Simulation summary

Compound  System  Theory  Remark  Energy of solution of hexagonal La₂O₃ with uptake of H₂O and formation of monoclinic HfO₂ [eV per La]  E_vac offset change vs. undoped film (dopant-side face − far face) [eV]
free-standing (010) slab of polar orthorhombic (Pca21) Hf₀.₅Zr₀.₅O₂ with 6 cation layers  polar axis c, Hf and Zr in alternate planes, 2×1 cell, bare, doped with 1 La for Hf and 1 interstitial H per 53 Å² cell, dopants in the outermost cation layer  r2SCAN on r2SCAN+rVV10 geometries  not checked against measurements  -2.160  -1.76